Calculated properties

isolated Pt(ads) at step B (triangular microfacet) of Rh(111) / PBEsol / distance to the nearest Rh atom (at the step's foot): 2.56 Å / Bader charge (at the step's foot): -0.26 e / magnitude of its Hirshfeld spin moment (at the step's foot): 0.00 μB